DFT results

r2SCAN predicts that the L12 Pd3Sn (111) surface (Pm-3m, no. 221) (terminated by Pd3Sn over Pd3Sn) has an outward displacement of the outermost Pd atoms relative to the slab centre of -0.05 Å and an outward displacement of the outermost Sn atoms relative to the slab centre of -0.03 Å.
r2SCAN with HSE06 band edges predicts that Al incorporated on the Sn sublattice (Al_Sn) in tin(IV) selenite (Sn(SeO3)2) (P2_1/c, no. 14) (remark: further charges may be stable) has a FWHM at 300 K of the luminescence from electron capture by a centre of charge 0 of 0.67 eV.